First-principles data

Formula & Case & Method & Remark & Result \\
\hline
L10 TiAl(101) / 4 atomic planes of hcp Ru(0001) / L10 TiAl(101) junction & bottom to top, 2:4:2 surface-cell matching, strain up to 2.7%, close-packed rows parallel, leads aligned & DFT (r2SCAN) & an idealized interface & interlayer spacing (between the lower TiAl and the Ru) 2.11 Å; closest Al–Ru contact between the ruthenium layer and the TiAl below it 2.61 angstrom; closest Ti–Ru contact between the ruthenium layer and the TiAl below it 2.64 angstrom \\
(111)/(010) interphase boundary between fcc rhodium and FeB-structure TiSi & sequence from the lowest layer up, 15:3 near-coincidence of surface cells, strains within 1.9%, 8° rotation between one crystal's close-packed rows and the next's & DFT (r2SCAN) & an idealized interface; a lower structure may exist & d_int between the lower Rh and the upper TiSi 1.97 angstrom; nearest-neighbor Rh-Si separation between the lower Rh and the upper TiSi 2.30 angstrom; nearest-neighbor Rh-Ti separation between the lower Rh and the upper TiSi 2.34 angstrom \\
CsCl-type IrAl(110) / 4 atomic planes of hcp Ru(0001) / CsCl-type IrAl(110) junction & stack given from the bottom up, 5/10/5 in-plane cell matching, maximum strain 3.2%, parallel close-packed rows & DFT (r2SCAN) & an idealized interface & interlayer spacing (between the lower IrAl and the Ru) 2.27 Å; closest Al–Ru contact between the ruthenium layer and the IrAl below it 2.56 angstrom; closest Ir–Ru contact between the ruthenium layer and the IrAl below it 2.67 angstrom \\
Rh/ZrN/Rh trilayer of fcc Rh(111) and rock-salt ZrN(001), the ZrN being 4 atomic planes thick & stack listed bottom to top, 5:3:5 surface unit cells, maximum strain 1.6%, twist between close-packed rows of successive crystals 14° then 14°, leads aligned & DFT (r2SCAN) & an idealized interface & interlayer separation, ZrN to upper rhodium 2.61 angstrom; closest N-Rh approach between the ZrN and the upper Rh 3.10 angstrom; closest Zr-Rh approach between the ZrN and the upper Rh 2.60 angstrom \\